formula  symmetry  method  result
Y3Sc4AlN8  Pmmm  PBEsol  density 5.026 g/cm³; mean distance to the nearest neighbour 2.231 Å; lattice constant a 3.249 Å; lattice constant b 6.489 Å; lattice constant c 9.175 Å; mean distance from the Al site to its 6 nearest neighbours 2.185 Å
In2AsSb  P-4m2  PBEsol  density 5.655 g/cm³; mean distance to the nearest neighbour 2.700 Å; lattice constant a 4.457 Å; lattice constant c 6.301 Å; mean distance from the In site to its 4 nearest neighbours 2.731 Å
Bi2FeAlO6  P4/mmm  PBE  density 8.893 g/cm³; mean distance to the nearest neighbour 2.059 Å; lattice constant a 3.803 Å; lattice constant c 7.703 Å; mean distance from the Bi site to its 12 nearest neighbours 2.701 Å
Sn2S3Se  P-6m2  PBE+D3(BJ)  density 5.126 g/cm³; mean distance to the nearest neighbour 2.675 Å; lattice constant a 3.655 Å; lattice constant c 23.10 Å; mean distance from the Sn site to its 6 nearest neighbours 2.677 Å